Cu7Te4 (space group P-3m1, #164) by r2SCAN -> mean Cu Bader volume 13.7 Å³, mean Te Bader volume 30.3 Å³
ZnSc5 (space group C2/m, #12) by r2SCAN -> mean Sc Bader volume 20.2 Å³, mean Zn Bader volume 30.7 Å³